1. W(110)/w-Al₀.₇₅Sc₀.₂₅N(0001)/W(110) capacitor in short circuit, 8 cation planes thick, ordered alloy with zigzag chains of the rarer cation, bcc W strained to fit the film, abrupt single-domain model: r²SCAN+rVV10 (remark: not checked against measurements) bulk value of the average out-of-plane cation–anion polar shift 0.55 Å
2. short-circuited SrIrO₃(001)/wurtzite AlN(0001)/SrIrO₃(001) capacitor with IrO₂-terminated electrodes, 8 cation planes thick, cubic perovskite SrIrO3 strained to fit the film, single domain: r²SCAN+rVV10 (remark: not checked against measurements) bulk value of the average out-of-plane cation–anion polar shift 0.59 Å
3. TiN/Al₀.₆₇Sc₀.₃₃N/TiN stack in short circuit ((0001)-oriented wurtzite film, Ti-terminated (111) electrodes), 8 cation planes thick, ordered alloy with zigzag chains of the rarer cation, at -2% biaxial strain, rock-salt TiN strained to fit the film, abrupt single-domain model: r²SCAN+rVV10 (remark: not checked against measurements) bulk value of the average out-of-plane cation–anion polar shift 0.57 Å
4. Al(111)/w-Ga₀.₆₇Sc₀.₃₃N(0001)/Al(111) capacitor in short circuit, 8 cation planes thick, ordered alloy with zigzag chains of the rarer cation, fcc Al strained to fit the film, single domain: r²SCAN+rVV10 (remark: not checked against measurements) bulk value of the average out-of-plane cation–anion polar shift 0.58 Å
5. CoSi₂/Al₀.₆₇Sc₀.₃₃N/CoSi₂ stack in short circuit ((0001)-oriented wurtzite film, Si-terminated (111) electrodes), 8 cation planes thick, ordered alloy with zigzag chains of the rarer cation, fluorite-type CoSi2 strained to fit the film, abrupt single-domain model: r²SCAN+rVV10 (remark: not checked against measurements) bulk value of the average out-of-plane cation–anion polar shift 0.50 Å
6. ferroelectric t-PbTiO₃(001) (P4mm) between (001)-oriented platinum plates with no voltage across them, 9 cation planes thick, ending in TiO2, fcc Pt strained to fit the film, abrupt single-domain model: r²SCAN+rVV10 (remark: not checked against measurements) bulk value of the average out-of-plane cation–anion polar shift 0.41 Å
7. Al(111)/w-Al₀.₆₇Sc₀.₃₃N(0001)/Al(111) capacitor in short circuit, 8 cation planes thick, ordered alloy with zigzag chains of the rarer cation, fcc Al strained to fit the film, abrupt single-domain model, with 1/3 H added for each outermost cation at its top interface, polarized away from the top interface: r²SCAN+rVV10 (remark: not checked against measurements) bulk value of the average out-of-plane cation–anion polar shift 0.50 Å
8. NbN/Al₀.₆₇Sc₀.₃₃N/NbN stack in short circuit ((0001)-oriented wurtzite film, Nb-terminated (111) electrodes), 8 cation planes thick, ordered alloy with zigzag chains of the rarer cation, rock-salt NbN strained to fit the film, abrupt single-domain model: r²SCAN+rVV10 (remark: not checked against measurements) bulk value of the average out-of-plane cation–anion polar shift 0.50 Å
9. a shorted capacitor of tetragonal (P4mm) BaTiO3 (001) between Cr(001) electrodes, 16 cation planes thick, ending in TiO2 below and BaO above, bcc Cr strained to fit the film, single domain, polarized away from the top interface: r²SCAN+rVV10 (remark: not checked against measurements) bulk value of the average out-of-plane cation–anion polar shift 0.14 Å
10. (001)-oriented polar orthorhombic HfO₂ (space group Pca2_1) between short-circuited nitrogen-terminated NbN(111) electrodes, 8 cation planes thick, rock-salt NbN strained to fit the film, abrupt single-domain model, polarization counted from cubic fluorite: r²SCAN+rVV10 (remark: not checked against measurements) bulk value of the average out-of-plane cation–anion polar shift 0.29 Å
11. (001)-oriented ferroelectric KNbO₃ film (P4mm) sandwiched between short-circuited iridium-terminated IrAl(001) electrodes, 17 cation planes thick, ending in NbO2, CsCl-type IrAl strained to fit the film, abrupt single-domain model: r²SCAN+rVV10 (remark: not checked against measurements) bulk value of the average out-of-plane cation–anion polar shift 0.14 Å
12. a shorted capacitor of polar (Pca21) HfO2 (001) between Ta-ended TaN(111) electrodes, 8 cation planes thick, rock-salt TaN strained to fit the film, abrupt single-domain model, polarization counted from cubic fluorite: r²SCAN+rVV10 (remark: not checked against measurements) bulk value of the average out-of-plane cation–anion polar shift 0.29 Å
13. a shorted capacitor of wurtzite AlN (0001) between Si-ended CoSi2(111) electrodes, 8 cation planes thick, fluorite-type CoSi2 strained to fit the film, abrupt single-domain model: r²SCAN+rVV10 (remark: not checked against measurements) bulk value of the average out-of-plane cation–anion polar shift 0.59 Å
14. Pt(111)/w-Al₀.₆₇Sc₀.₃₃N(0001)/Pt(111) capacitor in short circuit, 6 cation planes thick, ordered alloy with zigzag chains of the rarer cation, fcc Pt strained to fit the film, abrupt single-domain model: r²SCAN+rVV10 (remark: not checked against measurements) bulk value of the average out-of-plane cation–anion polar shift 0.50 Å
15. a shorted capacitor of polar (Pca21) Hf0.5Zr0.5O2 (111) between Mo(111) electrodes, 6 cation planes thick, ordered alloy, bcc Mo strained to fit the film, abrupt single-domain model, polarization counted from cubic fluorite: r²SCAN+rVV10 (remark: not checked against measurements) bulk value of the average out-of-plane cation–anion polar shift 0.17 Å
16. Mo(111)/w-AlN(0001)/Mo(111) capacitor in short circuit, 8 cation planes thick, bcc Mo strained to fit the film, abrupt single-domain model: r²SCAN+rVV10 (remark: not checked against measurements) bulk value of the average out-of-plane cation–anion polar shift 0.59 Å